DFT results

Task: estimate the SG4 result for the (001) face of niobium nickel arsenide (NbNiAs) in Pnma (7.2 Å film).
Answer: density of states within about 0.2 eV of the Fermi level 0.629 states/eV per atom

Q: What does optB86b-vdW give for Ru3Ni in P-6m2?
A: The density of states within about 0.2 eV of the Fermi level is 0.973 states/eV per atom and the mean Fermi velocity is 4.029 10⁵ m/s.

Q: What does vdW-DF-cx+SOC give for the (100) intermetallic CaCo2Sn2 surface in I4/mmm (8.3 Å film)?
A: The density of states within about 0.2 eV of the Fermi level is 0.959 states/eV per atom, the largest spin moment on one atom is 1.390 μB and the largest orbital moment on one atom, in size is 0.117 μB.

Q: What does v2-sregTM give for the (001) intermetallic Rh2Zn surface in I4/mmm (10.9 Å film)?
A: The density of states within about 0.2 eV of the Fermi level is 1.721 states/eV per atom.

Task: estimate the r2SCAN result for Cu2HgGeSe2Te2 in Fmm2.
Answer: density of states within about 0.2 eV of the Fermi level 0.072 states/eV per atom

Q: What does PBEsol give for the (0001) surface of AuAl in P63/mcm (7.1 Å film) (remark: doubtful)?
A: The density of states within about 0.2 eV of the Fermi level is 0.384 states/eV per atom.

Task: estimate the r2SCAN result for the (110) intermetallic ScVFe2 surface in P4/mmm (8.2 Å film) (remark: doubtful: a missing or small moment may come from starting with too little spin, or none).
Answer: density of states within about 0.2 eV of the Fermi level 0.771 states/eV per atom

Task: estimate the r2SCAN result for the (001) surface of Zr2CoGe in P21/m (13.7 Å film).
Answer: density of states within about 0.2 eV of the Fermi level 0.799 states/eV per atom

Q: What does LDA give for the (010) surface of FeN2 in Pnnm (4.6 Å film)?
A: The density of states within about 0.2 eV of the Fermi level is 0.938 states/eV per atom, the spin polarisation near the Fermi level is -67.40 % and the largest spin moment on one atom is 1.143 μB.

Q: What does WC give for indium tin telluride (In4SnTe5) in I4/mmm?
A: The density of states within about 0.2 eV of the Fermi level is 0.511 states/eV per atom.

Q: What does r2SCAN give for the (100) face of barium silver copper antimonide (BaAgCuSb2) in P4/nmm (7.1 Å film)?
A: The density of states within about 0.2 eV of the Fermi level is 0.449 states/eV per atom.

Task: estimate the vdW-DF-C09 result for the (11-20) intermetallic PdNiAuIn2 surface in P3m1 (8.7 Å film) (remark: doubtful).
Answer: density of states within about 0.2 eV of the Fermi level 0.540 states/eV per atom

Task: estimate the HSE06 result for the (110) face of zinc zirconium germanide (Zn2ZrGe2) in Cmcm (11.2 Å film).
Answer: density of states within about 0.2 eV of the Fermi level 0.321 states/eV per atom

Task: estimate the r2SCAN result for RuFe2Al3 in P4/mmm.
Answer: density of states within about 0.2 eV of the Fermi level 0.814 states/eV per atom, spin polarisation near the Fermi level -55.96 % and largest spin moment on one atom 1.760 μB

Task: estimate the r2SCAN+SOC result for the (110) surface of V4Pt5Au in P4/mmm (3.8 Å film).
Answer: density of states within about 0.2 eV of the Fermi level 1.109 states/eV per atom

Q: What does PBEsol give for a (001) thin film of intermetallic RhPtPd4 (about 13 Å thick (on the ordered crystal's own axes))?
A: The density of states within about 0.2 eV of the Fermi level is 2.187 states/eV per atom.

Q: What does BLYP give for the (0001) intermetallic MoPd2 surface in R-3m (13.4 Å film)?
A: The density of states within about 0.2 eV of the Fermi level is 1.049 states/eV per atom.

Task: estimate the PBEsol result for the (110) intermetallic MoAl4 surface in I4/m (9.3 Å film).
Answer: density of states within about 0.2 eV of the Fermi level 0.591 states/eV per atom

Task: estimate the PBEsol result for intermetallic RuCoNiAl in I-4m2.
Answer: density of states within about 0.2 eV of the Fermi level 1.200 states/eV per atom, mean Fermi velocity 2.360 10⁵ m/s, spin polarisation near the Fermi level -27.35 %, shear modulus (Hill average) 68.92 GPa, Young's modulus (Hill average) 186.5 GPa and elastic constant C11 266.5 GPa

Task: estimate the r2SCAN result for the (010) intermetallic Ba6Mg2In surface in Fmmm (14.9 Å film).
Answer: density of states within about 0.2 eV of the Fermi level 0.900 states/eV per atom

Q: What does PBEsol give for the (010) Ta3TiC3Si surface in Cm (6.1 Å film)?
A: The density of states within about 0.2 eV of the Fermi level is 0.280 states/eV per atom.

Task: estimate the r2SCAN result for the (100) RbO2F2 surface in C2/m (13.3 Å film).
Answer: density of states within about 0.2 eV of the Fermi level 0.238 states/eV per atom

Q: What does LDA give for the (110) face of cobalt palladium arsenide (CoPdAs6) in C2/m (8.9 Å film)?
A: The density of states within about 0.2 eV of the Fermi level is 0.348 states/eV per atom.

Q: What does r2SCAN+D3(BJ) give for Sc4RhPd2Ag in R-3m?
A: The density of states within about 0.2 eV of the Fermi level is 0.558 states/eV per atom.